Calculated properties

r²SCAN+rVV10 gives the (11-20) surface of CeTi2O6 (P-31m) (10.1 Å film) a calculated band gap of 1.93 eV. When bulk CeTi2O6 (C2/m) is measured, the band gap is 2.7 eV.